r2SCAN on HSE06 geometries run on monoclinic zirconia (P21/c, No. 14), Al–Y defect pair (Al_Zr–Y_Zr), charge -1, spin 1/2, about C1 symmetry, nucleus: Zr with 7 O at 2.03 to 2.33 Å, 3.72 Å from the atom with the most spin (remark: this charge is never the stable one) finished: quadrupole interaction constant eQV_zz/h for zirconium-91 = -28.2 MHz, site spin magnetisation (Voronoi-cell integration) = -0.001 electrons
HSE06 ΔSCF on r2SCAN+rVV10 geometries run on SiO2(101) (α-cristobalite, single SiOH: 4.9 nm⁻²), Si atom (in C4H12NOSi; bonded to H, O and N, and to O of the surface) of the adsorbed product of the step O-SiH2(NHtBu)* + OH → O-SiH(NHtBu)(OH)* + H (earlier: SiH2(NHtBu)2 binds at O-H and loses NHtBu as tBuNH2), coverage 0.61 per nm² (remark: not checked against measurements; the product may have lower forms) finished: core-level Si 2p3/2 binding-energy shift (relative to Si bonded to 2 H and 2 N in gaseous SiH2(NHtBu)2) = 1.43 eV
r2SCAN on r2SCAN+rVV10 geometries run on 2H-MoS2 (P63/mmc) with V on 3.12% of the Mo sites (5.8×10²⁰ cm⁻³), bulk layered crystal, periodic array of neutral dopants, at the undoped r2SCAN+rVV10 lattice, no spin-orbit coupling (remark: not checked against measurements) finished: impurity potential seen by holes 0.48 eV from EV at a crystal momentum transfer of 0.57 Å⁻¹ (rms matrix element × V_cell) = 87 eV Å³
r2SCAN+rVV10 run on GeSe2 in non-crystalline form, reaction Ge-Se + H2O → Ge-OH + H-Se of one molecule with one Ge-Se bond, at one 2.39 Å bond picked as typical, with the attacked Ge bonded to 4 Se, and the leaving Se to 2 Ge at an angle of 78° to the bond, with the molecule beside it, before it reacts (remark: a learned potential made the glass) finished: Ge···Se separation of the attacked centre and the leaving atom = 2.38 angstrom, Ge···O separation of the attacked centre and the guest molecule's O = 5.79 angstrom, distance of the transferred hydrogen atom from the molecule's oxygen atom = 0.97 angstrom, distance between the leaving-group selenium and the transferring hydrogen = 5.97 angstrom
r2SCAN on r2SCAN+rVV10 geometries run on Br-covered Si(100)-p(2×1) with all dimers doubly occupied (one Br per dimer Si), surface Br atom (bonded to Mo of the adsorbate; 2.5 Å above the adsorbate-free surface's top heavy atom) beside reacted MoO2Cl2 (turned into BrCl2MoO2 (with Br from the slab, on Si)), coverage 0.85 per nm² (remark: other products may be lower) finished: ground-state Bader charge of Br = -0.35 e
RPBE//rev-vdW-DF2 run on Si3H8 adsorbate on Ni/Si-terminated NiSi(111) with a preadsorbed Me-amd density of 1.9 nm⁻², 1.54 nm² cell, Me-amd: N,N'-dimethylacetamidinate (remark: the same calculation in rev-vdW-DF2 missed its lab check on clean surfaces; the layer rearranges into a higher form than its reference, and a lower one may exist; an adsorbed state may be short-lived; it may split as it lands; the search may have missed a lower arrangement of the layer) finished: chemisorption or physisorption energy (negative if bound) = 0.30 eV
r2SCAN run on near-interface V_Al, SiO2 on the polar faces of Al0.25Ga0.75N, 3.9 Å into the Al0.25Ga0.75N from interface 2, the N face, (000-1), of Al0.25Ga0.75N against SiO2, at a site bonded to 4 N (remark: one site in one model; the defect moves or rebonds away from this site; not converged with the cell's size; the same calculation in HSE06 missed its lab check) finished: effective U for charge state +3 = 1.18 eV
r2SCAN+rVV10 run on one P atom on free-standing monolayer 1H-MoS2 with two S vacancies, one in each face and as close as they can be (remark: r2SCAN+rVV10 missed the one such barrier measured; bonds of the sheet break open) finished: transition-state energy for permeation relative to the free atom = -2.48 eV, penetration TS energy referenced to an adatom on the defect-free sheet = -1.69 eV
PBEsol on rescaled r2SCAN geometries run on RuAl (Pm-3m), I trapped at a vacancy of Al, I next to 8 Ru and 6 Al, including the vacancy's formation, I taken from I2 gas, removed Al referred to the pure element (remark: not checked against measurements) finished: solution energy without ZPE correction = 2.75 eV, dissolution energy with r2SCAN zero-point correction = 2.78 eV
PBEsol with a finer k-mesh on r2SCAN+rVV10 geometries run on polar Pca2_1 Hf0.5Zr0.5O2(001) slab between the (110) faces of two molybdenum electrodes shorted together, 8 cation planes thick, ordered alloy, bcc Mo strained to fit the film, abrupt single-domain model, polarization counted from cubic fluorite, with Mo in place of all the outermost cations and 1 O added for each outermost cation at its top interface, polarized away from the top interface (remark: the same calculation in HSE06 missed its lab check; sensitive to spin; the film became distorted at an interface) finished: Schottky barrier for electrons ΦBn (P away from the contact) = 2.35 eV, n-type SBH (polarization into the interface) = 1.19 eV, depth of the valence-band maximum below the electrode Fermi level (P away from the interface) = 1.71 eV, depth of the valence-band maximum below the electrode Fermi level (P toward the interface) = 2.86 eV
LAK on r2SCAN geometries run on amorphous indium gallium zinc oxide with an atomic ratio of In:Ga:Zn = 2:1:2, O atom (of a hydroxyl; neighbours Ga at 1.86 Å (which has 4 O), Zn at 2.00 Å (4 O); H at 0.975 Å; 0.97 Å from the defect) at interstitial H (charge +1; as a hydroxyl; nearest metals Ga at 2.4 Å, Zn at 2.4 Å, Ga at 2.9 Å, Zn at 3.0 Å and In at 3.3 Å) (remark: such values missed their lab check; a learned potential made the glass) finished: oxygen-17 quadrupolar coupling C_Q = -6.43 MHz, asymmetry parameter η of the electric field gradient tensor = 0.72
binary-encounter-Bethe (BEB) theory on Hartree-Fock orbitals with an ωB97M-V threshold run on gaseous Al(tBu)2, name: bis(tert-butyl)aluminium (remark: this method missed its lab check) finished: peak electron-impact TICS = 25.1 Å²